Computed values

| Formula | Symmetry | Functional | Shear modulus G [GPa] | Elastic modulus (E) [GPa] |
|---|---|---|---|---|
| RbFeMoO5 | P21 | DFT (r2SCAN) | 8 | 19 |
| ScTh3P2O3N | Imm2 | DFT (r2SCAN) | 58 | 149 |